{"formula": "zircon-type neodymium chromate(V)", "xc": "PBEsol+SOC", "total magnetic moment per atom [μ_B/atom]": 0.66}
{"formula": "CoCu4Si2S7", "sg": "C2", "xc": "MS1", "remark": "not the ground state", "total magnetic moment per atom [μ_B/atom]": 0.21}
{"formula": "Pt5Co3(110) surface", "sg": "P4/mmm", "case": "d_slab = 3.8 Å", "xc": "DFT-PBEsol", "total magnetic moment per atom [μ_B/atom]": 1.04}
{"formula": "Sn2MoHfSe8", "sg": "C2/m", "xc": "r2SCAN+rVV10", "remark": "not the ground state", "total magnetic moment per atom [μ_B/atom]": 0.16}